Simulation summary

Compound & Symmetry & Theory & Remark & Formation energy [eV/atom] \\
\hline
MgBe7S5Se3 & P3m1 & r²SCAN+SOC & - & -1.13 \\
BaSrHgP2 & Cmc21 & DFT-r2SCAN & - & -1.03 \\
orthorhombic GeNb3C3Sn & Amm2 & OFR2 & doubtful: it includes the strain energy of another functional's geometry & 0.30 \\
monoclinic Al3Sb2As & Cm & optPBE-vdW & doubtful: it includes the strain energy of another functional's geometry & -0.30 \\